Task: estimate the r2SCAN result for Sc2ZnAl3 [P63/mmc].
Answer: m(Sc) 0.18 Bohr magnetons

Task: estimate the r2SCAN result for HfTiMnIn [P4mm].
Answer: m(Hf) -0.36 Bohr magnetons, m(Ti) -0.95 Bohr magnetons and m(Mn) 2.69 Bohr magnetons

Task: estimate the r2SCAN result for rhombohedral Ca$_{2}$GdBiO$_{6}$ [No. 146].
Answer: m(Gd) 6.83 Bohr magnetons

Task: estimate the r2SCAN result for tetragonal Ti$_{2}$CrRh [No. 123].
Answer: m(Ti) -0.40 Bohr magnetons, m(Cr) 1.71 Bohr magnetons and m(Rh) 0.09 Bohr magnetons